When Mn2ZnC [R-3m] is calculated with r²SCAN, the Young's modulus of elasticity is 199 GPa and the bulk modulus is 119 GPa.

We ran r2SCAN+rVV10 with HSE06 band edges on Co on Pb's site in rock-salt PbTe [Fm-3m] (remark: further charges may be stable) and found that its zero-phonon line energy E$_{ZPL}$ for capture of a hole by the defect with charge -1 is 0.80 eV, its reorganization energy for hole capture by the q = -1 defect is 0.15 eV, its PL band maximum ħω_max for radiative capture of a VBM hole in charge state -1 is 0.65 eV and its luminescence band width at 300 K for capture of a hole by the defect with charge -1 is 0.21 eV.